Formula  Symmetry  Case  Functional  Remark  Result
Cs2PbSnI6  P4/m  (001) biaxial strain, ε = -2%  DFT (PBEsol)  -  mean atomic volume 44.9 A^3/atom
TaCoNiSi2  I-4m2  -  SevenNet-0 (machine-learned potential)  doubtful: it relaxed to a cell whose proportions differ from the given one's by over 8%  formation energy from the elements -0.53 eV/atom
Ga2AlAs3  Imm2  ε_biax = +1.6% in the (001) plane, all other strains zero  mBJ  -  calculated bandgap energy 1.57 eV
MoCo  P-6m2  -  PW91  -  magnetic moment 0.20 μ_B/atom
Sc2LuAlO6  P-6m2  -  r2SCAN meta-GGA  -  calculated bandgap energy 4.01 eV
Cd3SnSe3Te  P3m1  -  r2SCAN meta-GGA  -  mean atomic volume 32.2 A^3/atom
Sb4S3SeTe2  -  2D sheet, uniaxial ε = +2% along the shortest lattice translation  HSE06 hybrid DFT  doubtful  E_vac − E_VBM 5.54 eV
W3MoTe8  Pm  -  DFT-LDA  -  electronic DOS in a window of about ±0.4 eV centered on the Fermi energy 0.288 states/eV per atom